DFT results

| Compound | Symmetry | experimental value | Method | Longitudinal sound velocity [km s⁻¹] | Shear wave velocity [km s⁻¹] | θD [K] |
|---|---|---|---|---|---|---|
| LiAlO₂ | No. 92 | LiAlO2 (phase not stated): Debye temperature = 676 K (calorimetric, low-temperature heat capacity) | r²SCAN | 8.24 | 4.60 | 695 |